PdZr2Se2S4 [R-3m] / r2SCAN+rVV10 / volumetric mass density: 4.68 g/cc / decomposition energy ΔE_d (compound minus competing phases): 14 meV per atom / cohesive energy E_c: 5.08 eV atom⁻¹
ReTc5Sn2As12 [Fmm2] / r2SCAN+rVV10 / volumetric mass density: 8.79 g/cc / decomposition energy ΔE_d (compound minus competing phases): -4 meV per atom / cohesive energy E_c: 4.51 eV atom⁻¹
Mg5Cd3Ta4O18 [P3] / r2SCAN+rVV10 / volumetric mass density: 7.08 g/cc / cohesive energy E_c: 6.03 eV atom⁻¹
FeRh4Ir [P4/mmm] / r2SCAN / volumetric mass density: 13.45 g/cc / decomposition energy ΔE_d (compound minus competing phases): 47 meV per atom / cohesive energy E_c: 5.64 eV atom⁻¹ / Fermi-level density of states: 0.98 per eV per atom
Th2HfGe2 [P4/mbm] / r2SCAN / volumetric mass density: 10.76 g/cc / decomposition energy ΔE_d (compound minus competing phases): 92 meV per atom / cohesive energy E_c: 5.88 eV atom⁻¹
tetragonal rhenium disilicide / r2SCAN / volumetric mass density: 10.28 g/cc / decomposition energy ΔE_d (compound minus competing phases): 234 meV per atom / cohesive energy E_c: 5.78 eV atom⁻¹ / Fermi-level density of states: 0.40 per eV per atom; vs experiment: density 10.7 g/cm³ (MoSi2 type (C11b), X-ray density)
Na15Pb4 [I-43d] / r2SCAN / volumetric mass density: 3.39 g/cc / decomposition energy ΔE_d (compound minus competing phases): -22 meV per atom / cohesive energy E_c: 1.66 eV atom⁻¹ / Fermi-level density of states: 0.44 per eV per atom
BaSrYH7 [Cm] / r2SCAN+rVV10 / volumetric mass density: 3.83 g/cc / decomposition energy ΔE_d (compound minus competing phases): 48 meV per atom / cohesive energy E_c: 3.14 eV atom⁻¹
Ca3Au [Pnma] / r2SCAN / volumetric mass density: 4.00 g/cc / decomposition energy ΔE_d (compound minus competing phases): 1 meV per atom / cohesive energy E_c: 2.92 eV atom⁻¹ / Fermi-level density of states: 0.87 per eV per atom
LiCaAl [Imma] / r2SCAN / volumetric mass density: 1.78 g/cc / decomposition energy ΔE_d (compound minus competing phases): 2 meV per atom / cohesive energy E_c: 2.61 eV atom⁻¹ / Fermi-level density of states: 0.46 per eV per atom
Cd2CSe2Br4 [P2/m] / r2SCAN+rVV10 / volumetric mass density: 4.40 g/cc / decomposition energy ΔE_d (compound minus competing phases): 254 meV per atom / cohesive energy E_c: 2.86 eV atom⁻¹
Na2GaAlSi2O8 [P-4] / r2SCAN / volumetric mass density: 2.88 g/cc / decomposition energy ΔE_d (compound minus competing phases): 7 meV per atom / cohesive energy E_c: 5.65 eV atom⁻¹
LaLuSe3 [Cmcm] / r2SCAN+rVV10 / volumetric mass density: 6.94 g/cc / cohesive energy E_c: 5.63 eV atom⁻¹
KMg2Zn2P3 [R-3m] / r2SCAN / volumetric mass density: 2.99 g/cc / cohesive energy E_c: 2.75 eV atom⁻¹
TiNiSb [F-43m] / r2SCAN / volumetric mass density: 7.34 g/cc / cohesive energy E_c: 4.51 eV atom⁻¹ / Fermi-level density of states: 0.94 per eV per atom
RbTlMg3Te4 [P2] / r2SCAN+rVV10 / volumetric mass density: 4.70 g/cc / decomposition energy ΔE_d (compound minus competing phases): 41 meV per atom / cohesive energy E_c: 3.02 eV atom⁻¹
ordered InSe0.5S0.5 [Pmma] / r2SCAN+rVV10 / volumetric mass density: 5.90 g/cc / decomposition energy ΔE_d (compound minus competing phases): 27 meV per atom / cohesive energy E_c: 3.42 eV atom⁻¹
KZnScTe3 [Cmmm] / r2SCAN / volumetric mass density: 4.55 g/cc / decomposition energy ΔE_d (compound minus competing phases): 27 meV per atom / cohesive energy E_c: 3.35 eV atom⁻¹
Tc2O5F4 [P-1] / r2SCAN+rVV10 / volumetric mass density: 4.11 g/cc / cohesive energy E_c: 4.59 eV atom⁻¹
Zn2PtTe2I4 [P-3m1] / vdW-DF3-opt2 / volumetric mass density: 6.67 g/cc / decomposition energy ΔE_d (compound minus competing phases): 81 meV per atom
WOSCl [C2] / r2SCAN / volumetric mass density: 5.46 g/cc / decomposition energy ΔE_d (compound minus competing phases): 21 meV per atom / cohesive energy E_c: 5.20 eV atom⁻¹
CaZn(SeCN)4 [P-1] / r2SCAN / volumetric mass density: 2.91 g/cc / decomposition energy ΔE_d (compound minus competing phases): 384 meV per atom / cohesive energy E_c: 4.59 eV atom⁻¹
Li2PdH4 [I4/mmm] / r2SCAN / volumetric mass density: 3.13 g/cc / decomposition energy ΔE_d (compound minus competing phases): 16 meV per atom
MgAl2Se4 [R-3m] / r2SCAN+rVV10 / volumetric mass density: 3.90 g/cc / decomposition energy ΔE_d (compound minus competing phases): 23 meV per atom / cohesive energy E_c: 4.00 eV atom⁻¹